| Compound | Space group | System | Functional | Remark | Result |
|---|---|---|---|---|---|
| monoclinic HfO2 | P21/c | Rh on Hf's site | DD-RSH-CAM | this charge state isn't settled | r<sub>min</sub>(Rh–O), charge state q = -5 1.93 Å; off-centre displacement of the Rh atom at charge -5 1.34 Å |
| rutile O<sub>2</sub>Ti | #136 | Ti-site Rh (RhTi) | DD-RSH-CAM | this charge state isn't settled | r<sub>min</sub>(Rh–O), charge state q = 0 1.95 Å; off-centre displacement of the Rh atom at charge 0 0.00 Å; r<sub>min</sub>(Rh–O), charge state q = -1 2.02 Å; off-centre displacement of the Rh atom at charge -1 0.00 Å; r<sub>min</sub>(Rh–O), charge state q = -3 1.99 Å; off-centre displacement of the Rh atom at charge -3 0.00 Å |
| C-type dysprosia | - | substitutional rhodium impurity at the dysprosium site, substitutional site 8a, coordination number 6 with O ligands, mean bond length at the site 2.28 Å | DD-RSH-CAM | - | r<sub>min</sub>(Rh–O), charge state q = 0 2.11 Å; off-centre displacement of the Rh atom at charge 0 0.01 Å; r<sub>min</sub>(Rh–O), charge state q = -1 2.17 Å; off-centre displacement of the Rh atom at charge -1 0.00 Å; r<sub>min</sub>(Rh–O), charge state q = -4 2.06 Å; off-centre displacement of the Rh atom at charge -4 1.39 Å |
| α-Ga<sub>2</sub>O<sub>3</sub> | - | Ga-site Rh (RhGa) | DD-RSH-CAM | - | r<sub>min</sub>(Rh–O), charge state q = +4 1.88 Å; off-centre displacement of the Rh atom at charge +4 0.23 Å; r<sub>min</sub>(Rh–O), charge state q = +3 1.87 Å; off-centre displacement of the Rh atom at charge +3 0.21 Å; r<sub>min</sub>(Rh–O), charge state q = +2 1.79 Å; off-centre displacement of the Rh atom at charge +2 0.15 Å |
| paratellurite (O<sub>2</sub>Te) | - | Te-site Rh (RhTe) | r²SCAN | - | r<sub>min</sub>(Rh–O), charge state q = -1 1.93 Å; off-centre displacement of the Rh atom at charge -1 0.05 Å; r<sub>min</sub>(Rh–O), charge state q = -2 2.01 Å; off-centre displacement of the Rh atom at charge -2 0.40 Å; r<sub>min</sub>(Rh–O), charge state q = -3 2.04 Å; off-centre displacement of the Rh atom at charge -3 0.72 Å |
| rhombohedral BaTiO3 | R3m | Rh on Ba's site | r²SCAN | - | r<sub>min</sub>(Rh–O), charge state q = +2 1.92 Å; off-centre displacement of the Rh atom at charge +2 0.98 Å; r<sub>min</sub>(Rh–O), charge state q = +1 1.93 Å; off-centre displacement of the Rh atom at charge +1 0.98 Å; r<sub>min</sub>(Rh–O), charge state q = 0 2.00 Å; off-centre displacement of the Rh atom at charge 0 1.39 Å |